Formula & Space group & Case & expt. & Method & Remark & ΔH_f [eV/atom] \\
\hline
NaIn3As2Se2 & P-4m2 & - & - & LDA & - & -0.5 \\
RaSnH6 & R-3 & - & - & HSE06 & - & 0.0 \\
LaPdCuLi & R3m & - & - & RPA@r²SCAN & - & -0.4 \\
MgAsF5 & Immm & - & - & RPA@r²SCAN & doubtful: it includes the strain energy of another functional's geometry & -2.6 \\
Y2Cu4Pb5 & I4/mmm & - & - & r²SCAN+rVV10 & - & -0.1 \\
scheelite-type zirconium silicate & - & - & ZrSiO4 (phase not stated): formation enthalpy = -2023.8 kJ/mol (298 K) & LDA & doubtful: it includes the strain energy of another functional's geometry & -3.6 \\
Mg3Pt2Al4 & C2/m & - & - & PBEsol & - & -0.6 \\
Pt3Si & Pm-3m & - & Pt3Si (phase not stated): formation enthalpy = -211 kJ/mol (298 K) & r²SCAN & - & -0.3 \\
VTaO4 & P2/c & - & - & PBEsol & - & -2.6 \\
AuSbTe & C2/m & - & - & r²SCAN & - & -0.1 \\
Ga2TeS & P3m1 & P3m1 order with 17% unlike pairs & - & MACE-MPA-0+D3(BJ) (machine-learned potential) & - & -0.5 \\
CuAlTe2 & Pmn21 & - & - & WC & - & -0.2 \\
ordered Rb0.5Na2.5As & Immm & - & - & PBEsol+D3 & doubtful: it includes the strain energy of another functional's geometry & -0.4 \\
Na4CuBr5 & R3m & - & - & LDA & - & -1.6 \\
Cs3In3P2 & R-3m & - & - & PBEsol & - & -0.1 \\
barium digermanide & P6/mmm & - & - & rev-vdW-DF2 & - & -0.5 \\
MnCo4Pt & P2/m & - & - & N12 & doubtful: it includes the strain energy of another functional's geometry & 0.0 \\
Mn5HgS4Se2 & P3m1 & - & - & r²SCAN & - & -0.9 \\
AgMnTiS4 & Imma & - & - & HSE06 & doubtful: it includes the strain energy of another functional's geometry & -0.9 \\
CaMg2Hf9N3 & P-3m1 & - & - & r²SCAN & - & -0.6 \\
Sc4AsTeSeS & Imma & Imma atomic arrangement with 50% mixed pairs & - & AM05 & doubtful: it includes the strain energy of another functional's geometry & -1.6 \\
NbIr2Al3 & P4/mmm & - & - & PET-OMat-S (machine-learned potential) & - & -0.7 \\
Ru2Co3Si10 & R-3m & - & - & LAK & doubtful: it includes the strain energy of another functional's geometry & -0.2 \\
La3LuTe2SeS & Pm & - & - & LDA & doubtful: it includes the strain energy of another functional's geometry & -1.8 \\